Computed values

With r2SCAN+rVV10, we obtain for Cu₂Hg₂O₅ [No. 123] a density of 9.71 g/cm³, an energy above competing phases of 311 meV/atom, a cohesive energy of 2.93 eV/atom and a states at Fermi level of 0.58 per eV per atom.
With r2SCAN+rVV10, we obtain for Ga₂SiO₅ [No. 62] a density of 4.61 g/cm³, an energy above competing phases of 20 meV/atom and a cohesive energy of 5.61 eV/atom.
Calculations on Ba2CrRuO6 [P-6m2] with r²SCAN yield a net moment of 0.00 μB/atom.
Calculations on 2H-Ge with HSEsol yield a net moment of 0.00 μB/atom.
Calculations on Sb2As2Se3 [R-3m] with r2SCAN+D4 yield a shear modulus of 23 GPa and a Young's modulus of 57 GPa.
Calculations on PdB [No. 11] with r²SCAN yield a net moment of 0.00 μB/atom.
With r²SCAN, we obtain for Y₄ScRh₆Ge₆ [No. 229] a net moment of 0.00 μB/atom.
Calculations on Mo₃PN₄ [No. 186] (without spin polarization) with r2SCAN+rVV10 yield a density of 7.59 g/cm³, a cohesive energy of 5.41 eV/atom and a states at Fermi level of 0.321 per eV per atom.
With r²SCAN, we obtain for Ni₉N [No. 139] a volume of 10.3 Å³/atom.
With r²SCAN, we obtain for Ag₂GaAlO₄ [No. 15] a volume of 11.5 Å³/atom.
With r²SCAN, we obtain for FeCo₂Zn [No. 225] a bulk modulus of 180 GPa.
With r²SCAN, we obtain for Mg2Al4ZrSiN8 [Pm] a theoretical band gap of 2.37 eV.
With r²SCAN, we obtain for ZnScNb₂N₅ [No. 156] a density of 5.70 g/cm³, an energy above competing phases of 88 meV/atom, a cohesive energy of 5.81 eV/atom and a states at Fermi level of 0.14 per eV per atom.
Calculations on Mn₉RuSn₂ [No. 164] with r²SCAN yield a density of 7.31 g/cm³, an energy above competing phases of 54 meV/atom, a cohesive energy of 3.52 eV/atom and a states at Fermi level of 0.67 per eV per atom.
With SCAN, we obtain for Sr2RuNbO6 [I4122] a largest atomic moment of 0.60 μB, a magnetisation of 0.09 T, a size of the spin polarisation at Fermi level of 100 % and a lead of parallel spins over the best other order of 5 meV per magnetic atom.
With r²SCAN, we obtain for Cu₂SiO₃ [No. 4] a density of 3.99 g/cm³, an energy above competing phases of 59 meV/atom and a cohesive energy of 5.21 eV/atom.